DFT results

compound	theory	remark	segregation energy from the same defect in bulk WSi2 (negative if bound) [eV]
diffusion of the pair of substitutional P and a vacancy on Si sites along the (112)[1-10] symmetric tilt grain boundary in C11b WSi2	r²SCAN	not checked against measurements	-1.88